When Ca1 Cr1 Ni1 O9 P2 [#62] is calculated with r2SCAN+U shifted to the HSE06 gap, the theoretical absorption onset relative to the band gap is 0.38 eV, the direct absorption edge (α = 10 μm⁻¹) is 3.34 eV, the direct-transition absorption coefficient α(589 nm) is 0.00 per μm and the theoretical maximum power conversion efficiency of a 0.5 μm thick solar cell from direct absorption is 4.6 %.

We ran r2SCAN shifted to the HSE06 gap on Al2 Ca1 P4 Sr2 [#12] and found that its theoretical absorption onset relative to the band gap is 0.49 eV, its direct absorption edge (α = 10 μm⁻¹) is 2.61 eV, its direct-transition absorption coefficient α(589 nm) is 1.9 per μm and its theoretical maximum power conversion efficiency of a 0.5 μm thick solar cell from direct absorption is 19.2 %.

We ran r2SCAN shifted to the HSE06 gap on Eu1 Lu1 N7 Si4 [#186] and found that its theoretical absorption onset relative to the band gap is 0.13 eV, its direct absorption edge (α = 10 μm⁻¹) is 4.26 eV, its direct-transition absorption coefficient α(589 nm) is 0.00 per μm and its theoretical maximum power conversion efficiency of a 0.5 μm thick solar cell from direct absorption is 6.3 %.

When Cr2 Eu1 Na1 O8 [#82] is calculated with r2SCAN shifted to the HSE06 gap, the theoretical absorption onset relative to the band gap is 0.01 eV, the direct absorption edge (α = 10 μm⁻¹) is 2.60 eV, the direct-transition absorption coefficient α(589 nm) is 0.00 per μm and the theoretical maximum power conversion efficiency of a 0.5 μm thick solar cell from direct absorption is 10.8 %.

We ran r2SCAN shifted to the HSE06 gap on Cr6 Pd1 S8 [#148] and found that its theoretical absorption onset relative to the band gap is 0.32 eV, its direct absorption edge (α = 10 μm⁻¹) is 0.92 eV, its direct-transition absorption coefficient α(589 nm) is 29 per μm and its theoretical maximum power conversion efficiency of a 0.5 μm thick solar cell from direct absorption is 13.5 %.

When At2 Cl1 [#5] is calculated with r2SCAN+rVV10 shifted to the HSE06 gap, the theoretical absorption onset relative to the band gap is 0.21 eV, the direct absorption edge (α = 10 μm⁻¹) is 2.33 eV, the direct-transition absorption coefficient α(589 nm) is 0.00 per μm and the theoretical maximum power conversion efficiency of a 0.5 μm thick solar cell from direct absorption is 15.8 %.

We ran r2SCAN shifted to the HSE06 gap on Ba1 F6 Hg1 [#166] and found that its theoretical absorption onset relative to the band gap is 0.03 eV, its direct absorption edge (α = 10 μm⁻¹) is 2.51 eV, its direct-transition absorption coefficient α(589 nm) is 0.00 per μm and its theoretical maximum power conversion efficiency of a 0.5 μm thick solar cell from direct absorption is 10.0 %.

When Ac1 Cs1 O3 Pt1 [#12] is calculated with r2SCAN shifted to the HSE06 gap, the theoretical absorption onset relative to the band gap is 1.24 eV, the direct absorption edge (α = 10 μm⁻¹) is 3.49 eV, the direct-transition absorption coefficient α(589 nm) is 0.00 per μm and the theoretical maximum power conversion efficiency of a 0.5 μm thick solar cell from direct absorption is 3.1 %.

When K2BiInS4 [P2/m] is calculated with r2SCAN+rVV10 shifted to the HSE06 gap, the theoretical absorption onset relative to the band gap is 0.74 eV, the direct absorption edge (α = 10 μm⁻¹) is 3.31 eV, the direct-transition absorption coefficient α(589 nm) is 0.00 per μm and the theoretical maximum power conversion efficiency of a 0.5 μm thick solar cell from direct absorption is 4.1 %.

We ran r2SCAN+rVV10 shifted to the HSE06 gap on I6 In1 Tc1 [#12] and found that its theoretical absorption onset relative to the band gap is 0.12 eV, its direct absorption edge (α = 10 μm⁻¹) is 1.93 eV, its direct-transition absorption coefficient α(589 nm) is 14 per μm and its theoretical maximum power conversion efficiency of a 0.5 μm thick solar cell from direct absorption is 27.8 %.

We ran r2SCAN shifted to the HSE06 gap on Cu1 O6 Ru1 Sr2 [#12] and found that its theoretical absorption onset relative to the band gap is 0.07 eV, its direct absorption edge (α = 10 μm⁻¹) is 1.47 eV, its direct-transition absorption coefficient α(589 nm) is 27 per μm and its theoretical maximum power conversion efficiency of a 0.5 μm thick solar cell from direct absorption is 31.0 %.

When PbMnPuO5 [C2/c] is calculated with r2SCAN+U shifted to the HSE06 gap, the theoretical absorption onset relative to the band gap is 0.10 eV, the direct absorption edge (α = 10 μm⁻¹) is 2.01 eV, the direct-transition absorption coefficient α(589 nm) is 18 per μm and the theoretical maximum power conversion efficiency of a 0.5 μm thick solar cell from direct absorption is 26.7 %.

When Cr4 S8 Tl1 V1 [#8] is calculated with r2SCAN shifted to the HSE06 gap, the theoretical absorption onset relative to the band gap is 0.01 eV, the direct absorption edge (α = 10 μm⁻¹) is 2.05 eV and the theoretical maximum power conversion efficiency of a 0.5 μm thick solar cell from direct absorption is 21.6 %.

When Br8 Li2 Pa1 Rb1 [#12] is calculated with r2SCAN+rVV10 shifted to the HSE06 gap, the theoretical absorption onset relative to the band gap is 0.26 eV, the direct absorption edge (α = 10 μm⁻¹) is 3.95 eV, the direct-transition absorption coefficient α(589 nm) is 0.00 per μm and the theoretical maximum power conversion efficiency of a 0.5 μm thick solar cell from direct absorption is 7.3 %.

When Bi2 Se3 [#11] is calculated with r2SCAN+rVV10 shifted to the HSE06 gap, the theoretical absorption onset relative to the band gap is 0.45 eV, the direct absorption edge (α = 10 μm⁻¹) is 2.04 eV, the direct-transition absorption coefficient α(589 nm) is 15 per μm and the theoretical maximum power conversion efficiency of a 0.5 μm thick solar cell from direct absorption is 23.7 %.

We ran r2SCAN+rVV10 shifted to the HSE06 gap on KGdTeSe [R3m] and found that its theoretical absorption onset relative to the band gap is 0.34 eV, its direct absorption edge (α = 10 μm⁻¹) is 2.87 eV, its direct-transition absorption coefficient α(589 nm) is 0.00 per μm and its theoretical maximum power conversion efficiency of a 0.5 μm thick solar cell from direct absorption is 12.7 %.